{"compound": "gas-phase dissociation PdH(hfac)⁺ (rearranged) → Pd(hfac)⁺ + H", "system": "hfac: hexafluoroacetylacetonato", "method": "ωB97M-V//ωB97X-D3(BJ)", "remark": "not checked against measurements", "energy change on dissociation at 0 K [eV]": 3.59}
{"compound": "gas-phase dissociation Mg(EtCp)(OH)⁻ → Mg(OH)⁻ + EtCp", "method": "ωB97M-V//ωB97X-D3(BJ)", "remark": "not checked against measurements; the ion is at best metastable", "energy change on dissociation at 0 K [eV]": 2.28}
{"compound": "gas-phase dissociation PMe2(NEtMe)⁺ → PMe(NEtMe) + CH3⁺", "method": "ωB97M-V//ωB97X-D3(BJ)", "remark": "not checked against measurements", "energy change on dissociation at 0 K [eV]": 5.61}
{"compound": "gas-phase dissociation Ru(vtms)(CO)4⁻ → Ru(CO)4⁻ + SiMe3(vinyl)", "system": "vtms: vinyltrimethylsilane", "method": "ωB97M-V//ωB97X-D3(BJ)", "remark": "not checked against measurements", "energy change on dissociation at 0 K [eV]": 0.23}
{"compound": "gas-phase dissociation Co(iPr-amd)2⁻ → Co(iPr-amd)⁻ + iPr-amd", "system": "iPr-amd: N,N'-diisopropylacetamidinato", "method": "ωB97M-V//ωB97X-D3(BJ)", "remark": "not checked against measurements; the double hybrid and the other functionals disagree; a ground state's spin is unsure; the ion is at best metastable", "energy change on dissociation at 0 K [eV]": 3.72}
{"compound": "gas-phase dissociation TiCl3(dmp)⁻ → TiCl3⁻ + dmp", "system": "dmp: 3-dimethylaminopropyl", "method": "ωB97M-V//ωB97X-D3(BJ)", "remark": "not checked against measurements", "energy change on dissociation at 0 K [eV]": 2.69}
{"compound": "gas-phase dissociation PdMe2(PMe3)⁺ (rearranged) → PdMe(PMe3) + CH3⁺", "method": "ωB97M-V//ωB97X-D3(BJ)", "remark": "not checked against measurements", "energy change on dissociation at 0 K [eV]": 6.21}
{"compound": "gas-phase dissociation Si(OMe)3(Me-amd)⁺ → Si(OMe)3⁺ + Me-amd", "system": "Me-amd: N,N'-dimethylacetamidinato", "method": "ωB97M-V//ωB97X-D3(BJ)", "remark": "not checked against measurements", "energy change on dissociation at 0 K [eV]": 2.90}